Simulation summary

At the r²SCAN with HSE06 band edges level, Zr incorporated on the Y sublattice (Zr(Y)) in scheelite-type yttrium orthovanadate (I4_1/a, #88) (at the chemical potential limit most favorable to the defect) (remark: further charges may be stable) shows a formation energy (E_F = E_g/2) of -0.43 eV.

At the r²SCAN+rVV10 with HSE06 band edges level, Br on S's site in LaSbS2Br2 (P21/c) (site 4e at 0.16 0.07 0.81, in the growth that favours it most) shows a formation energy (E_F = E_g/2) of 0.69 eV.

At the r²SCAN with HSE06 band edges level, Al incorporated on the Zn sublattice (Al(Zn)) in silver zinc phosphate (P2_1/c, #14) (at the chemical potential limit most favorable to the defect) (remark: further charges may be stable) shows a formation energy (E_F = E_g/2) of 0.80 eV.

At the r²SCAN with HSE06 band edges level, a native Ga interstitial (Ga(i)) in gallium sesquisulfide (Imm2, #44) (at the chemical potential limit most favorable to the defect) shows a formation energy (E_F = E_g/2) of 2.38 eV.

According to r²SCAN+rVV10 with HSE06 band edges, a Hg vacancy (V(Hg)) in Rb2Hg3S4 (Ibam, #72) (at (0, 0.34, 0.25), Wyckoff 8g, synthesis conditions most conducive to this defect) (remark: further charges may be stable) has a formation energy (E_F = E_g/2) of 0.93 eV.

At the r²SCAN+rVV10 with HSE06 band edges level, Li incorporated on the Mg sublattice (Li(Mg)) in chalcopyrite MgSnAs2 (I-42d, #122) (at the chemical potential limit most favorable to the defect) shows a formation energy (E_F = E_g/2) of 0.58 eV.

According to r²SCAN+rVV10 with HSE06 band edges, Al incorporated on the Be sublattice (Al(Be)) in BeCdSn2As4 (I-4, #82) (at the chemical potential limit most favorable to the defect) (remark: further charges may be stable) has a formation energy (E_F = E_g/2) of 0.07 eV.

At the r²SCAN with HSE06 band edges level, a Cd vacancy (V(Cd)) in Ca9CdO10 (C2/m, #12) (at the chemical potential limit most favorable to the defect) (remark: further charges may be stable) shows a formation energy (E_F = E_g/2) of 0.83 eV.

At the r²SCAN with HSE06 band edges level, Zr incorporated on the Y sublattice (Zr(Y)) in Y3InO6 (R-3, #148) (at the chemical potential limit most favorable to the defect) shows a formation energy (E_F = E_g/2) of -0.16 eV.

According to r²SCAN+rVV10 with HSE06 band edges, a Ba vacancy (V(Ba)) in barium disulfide (C2/c, #15) (at the chemical potential limit most favorable to the defect) (remark: further charges may be stable) has a formation energy (E_F = E_g/2) of 1.81 eV.

At the r²SCAN with HSE06 band edges level, a Cu-on-Ag antisite defect (Cu(Ag)) in AgCuAl2S4 (I-42m, #121) (at the chemical potential limit most favorable to the defect) shows a formation energy (E_F = E_g/2) of -0.09 eV.

According to r²SCAN+rVV10 with HSE06 band edges, a native Ge interstitial (Ge(i)) in chalcopyrite cadmium germanium arsenide (at the chemical potential limit most favorable to the defect) (remark: further charges may be stable) has a formation energy (E_F = E_g/2) of 2.54 eV.

At the r²SCAN with HSE06 band edges level, an interstitial Mg atom (Mg(i)) in germanium (at the chemical potential limit most favorable to the defect) (remark: further charges may be stable) shows a formation energy (E_F = E_g/2) of 2.51 eV.

According to r²SCAN+rVV10 with HSE06 band edges, K incorporated on the In sublattice (K(In)) in indium(III) arsenide (at the chemical potential limit most favorable to the defect) (remark: further charges may be stable) has a formation energy (E_F = E_g/2) of 2.88 eV.

At the r²SCAN with HSE06 band edges level, O on F's site in Ag2Zn3F8 (C2/m) (site 4i at 0.1 0 0.67, in the growth that favours it most) (remark: further charges may be stable) shows a formation energy (E_F = E_g/2) of 1.35 eV.

According to r²SCAN+rVV10 with HSE06 band edges, an interstitial H atom (H(i)) in Sr2MgAs2 (Cmc2_1, #36) (at the chemical potential limit most favorable to the defect) has a formation energy (E_F = E_g/2) of 1.25 eV.